DFT results

Within harmonic transition-state theory on optB88-vdW//rev-vdW-DF2, SiH2OH(ads) → SiH2(ads) + OH(ads) on Mo/Si-terminated t-MoSi2(110) (remark: the same calculation in rev-vdW-DF2 missed its lab check on barriers) is found to have a log10 of the forward rate constant in s⁻¹ (200 °C) of 5.2, a log10 of the forward rate constant in s⁻¹ (300 °C) of 6.4, a log10 of the forward rate constant in s⁻¹ (400 °C) of 7.2 and a log10 of the backward rate constant in s⁻¹ (300 °C, per site at unit coverages) of 6.7. A surface W atom (bonded to H and 10 W; level with the adsorbate-free surface's top heavy atom; one of 2 alike) beside intact adsorbed Sn(NMe2)4 on bare W(110) (coverage 0.88 per nm²) was studied in r2SCAN+rVV10 (remark: at best metastable, as a reacted form is lower), where its bond length W-H equals 2.15 Å, its shortest bond length W-W equals 2.68 Å and its longest bond length W-W equals 3.22 Å. Within PBE0-D3(BJ)//ωB97X-D3(BJ), an intermediate of the gas-phase ligand exchange Ni(Me-amd)2 + BH3 → NiH(Me-amd) + BH2N(C(CH3)(NCH3))(CH3) (singlet, with both the old and the new bonds; Me-amd: N,N'-dimethylacetamidinate) (remark: not checked against measurements; spin-contaminated) is found to have an enthalpy at 298 K relative to the separated reactants of -234.7 kJ/mol. 2H-phase MoTe2 (P63/mmc) with 2.08% I-for-Te substitution (dopant concentration 5.4×10²⁰ cm⁻³) (non-SOC calculation, bulk layered phase, ordered array of charge-neutral dopants, undoped lattice constants from r2SCAN+rVV10) was studied in LAK on r2SCAN+rVV10 geometries (remark: not checked against measurements), where its Fermi level above the conduction band edge (undoped host with as many electrons in rigid bands) equals 0.125 eV and its density of states at the Fermi level (undoped host with as many electrons in rigid bands) equals 6.9e+21 per eV per cm³. Within harmonic transition-state theory on r2SCAN+rVV10//rev-vdW-DF2, the reaction AlCl2* + CuI* → AlCl2I* + Cu* on Al/Cu-terminated η2-CuAl(001) (axes b < c < a) (remark: the same calculation in rev-vdW-DF2 missed its lab check on barriers; the saddle is only one stage's, and another may be higher; DFT didn't follow the whole path) is found to have a log10 of the forward rate constant in s⁻¹ (200 °C, per site at unit coverages) of 7.0, a log10 of the forward rate constant in s⁻¹ (300 °C, per site at unit coverages) of 8.0, a log10 of the forward rate constant in s⁻¹ (400 °C, per site at unit coverages) of 8.6 and a log10 of the backward rate constant in s⁻¹ (300 °C, per site at unit coverages) of 12.1. Within harmonic transition-state theory on rev-vdW-DF2, the splitting of surface-bound N2H4 into 2 surface-bound NH2 fragments on the (0001) face of ruthenium already carrying 2.9 PF3 per square nanometer (surface cell area 1.02 nm²) (remark: this method missed its lab check on clean surfaces' barriers; any barrier to entering the layer is left out) is found to have a log10 of the reaction probability per collision from the gas (300 °C, if the layer doesn't block it) of 0.0. a shorted capacitor of polar (Pca21) HfO2 (001) between N-ended HfN(111) electrodes (8 cation planes thick, rock-salt HfN strained to fit the film, abrupt single-domain model, polarization counted from cubic fluorite) was studied in RPBE on r2SCAN+rVV10 geometries (remark: the same calculation in HSE06 missed its lab check; the electrode is strained by up to 5.8%; an electrode reconstructed), where its electron barrier (interface that the polarization points away from) equals 2.19 eV, its electron barrier (interface that the polarization points toward) equals 2.49 eV, its hole barrier (interface that the polarization points away from) equals 2.45 eV and its hole barrier (interface that the polarization points toward) equals 2.15 eV. Within r2SCAN+rVV10, the •Si≡O3 defect near the SiO2/Si(110) interface (4.3 Å into the amorphous SiO2 from interface 2, total charge 0, reaction: Si• + H2O → Si-OH + H) (remark: one path at one site in one model; an end point may not be fully relaxed; more than one step, with one saddle converged; r2SCAN's zero-point terms may not suit the hybrids; not checked against measurements) is found to have an energy of the transition state relative to the neutral dangling bond alone and H2O in the gas of -0.20 eV.